Simulation summary

- amorphous InGaZnO4 of low density (5.24 g/cm³), O atom (bonded to 2 In and 2 Ga at 1.86 to 2.42 Å), defect-free, quenched sample 2: HSE06 on r²SCAN geometries (remark: such values missed their lab check; a learned potential made the glass; the sign means little, as η is near 1) nuclear quadrupole coupling constant C_Q of ¹⁷O 2.75 MHz